Computed values

transition-state theory on rev-vdW-DF2//r2SCAN+rVV10 predicts that the reaction O-[C8H11O2Si]* + Hf(NMe2)4 → O-Hf(NMe2)3* + [C8H11O2Si]NMe2 (Hf(NMe2)4 = tetrakis(dimethylamido)hafnium) at a full inhibitor layer of trimethoxy(phenyl)silane (bound by SiPh(OMe)3 + H* → SiC8H11O2* + CH4O; 2.1 per nm²) on amorphous SiO2 with 4.1 OH per nm² (1.45 nm² cell, gas at 10 Pa) (remark: not checked against measurements; one patch of a glass that a learned potential made; the slab has a lower form; with estimated vibrations) has a log10 of the rate constant of the reaction from the adsorbed state in s⁻¹ (250 °C) of -8.6.